DFT results

[PBE+D3(BJ)] SnZnO2 (P4mm): direction-averaged hole mass m_h (harmonic mean) = 0.870 mₑ